Calculated properties

Pd3Sb2 (Ibam), Pd_{i} (q = 0) center, calculated in a cell of 30 atoms by HSEsol → density of states within about 0.4 eV of the Fermi level 0.320 states/eV per atom
ZrTi2V6Mn3 (Immm) by vdW-DF → density of states within about 0.4 eV of the Fermi level 1.139 states/eV per atom
Pd4Au3In2 (C2/m), Vac_{Au} (q = 0) center (next to 3 Au, 3 In and 6 Pd), calculated in a cell of 36 atoms by HISS → density of states within about 0.4 eV of the Fermi level 0.268 states/eV per atom
AuSbTe (110) surface (C2/c), slab thickness = 8.4 Å by HSE12 → calculated smallest direct gap 1.185 eV
Ba2AuO2I (R-3m) by HSE06 hybrid DFT → mean electron effective mass 0.59 m_e
WRu3 (100) surface (I4/mmm), slab thickness = 9.5 Å by HSE12 → calculated band gap 0.00 eV
Ir2BiO6 (P-31m) by r2SCAN meta-GGA (remark: not the ground state) → volume 12.8 Å³/atom
NbTe5 (Cmcm) by rVV10 → lowest optical phonon at the zone centre (negative if imaginary) 22.78 cm⁻¹
ordered Mg0.5Zn0.5Ni2 (F-43m), Ag_{Zn} center, 1 out of 4 by optB86b-vdW → density of states within about 0.4 eV of the Fermi level 0.935 states/eV per atom
Y3Ag2Al7 (C2/m), Cd_{Al} center (6-fold site), 1 out of 21 by DFT-LDA → density of states within about 0.4 eV of the Fermi level 0.399 states/eV per atom
W2RhAl5 (P4/mmm), neutral Al-on-Rh antisite, 32-atom cell by r2SCAN meta-GGA → mean outward shift of the defect site's first shell of neighbours -0.005 Å, largest shift of a host atom 0.130 Å
ordered Sc2Zn3Si0.5Ge0.5 (Fmm2) by HSE06 hybrid DFT → calculated band gap 0.00 eV
Ba2Cu2HfS5 (C2/m) by r2SCAN meta-GGA → hole mass (harmonic mean over directions) 0.627 m_e
Ta2W (P-3m1) by TM → density of states within about 0.2 eV of the Fermi level 0.942 states/eV per atom, mean Fermi velocity 4.604 10⁵ m/s
Cr3Mn3O8 (C2/m) by GGA-PBEsol (remark: not the ground state; doubtful: the moment doesn't fit the electron count, so bands are partly filled on this k-mesh) → largest spin moment on one atom 3.984 μB
Ir4NbSn7 (Immm), short dopant–dopant distance by r2SCAN meta-GGA → shortest distance between the two Nb atoms 3.264 Å